[r2SCAN-D4/SMD//B3LYP-D4] aqueous cleavage of the Si-O bond of Si(OPO(OH)2)(OSiH3)2-OSiH3 (a cluster model of SiO2) by acid hydrolysis with H3O⁺, explicit solvation by 3 further H2O, 1 mol dm⁻³ etchant, by an associative mechanism (remark: this method missed its lab check; the change with temperature is unreliable; probably too high, as the hydronium must stay beside the bond): log10(k_Eyring/s⁻¹) per bond at 80 °C with 1 mol/L etchant = 1.9, log10(k_Eyring/s⁻¹) per bond at 160 °C with 1 mol/L etchant = 1.8
[PBEsol] antipolar orthorhombic (Pbca) HfO2 with Lu on 6.25% of the cation sites and compensating vacancies on 1.56% of the O sites, stress-free, one quasi-random Hf30Lu2O63 cell (remark: not checked against measurements): E − E_Pca2_1 = -12.6 meV per formula unit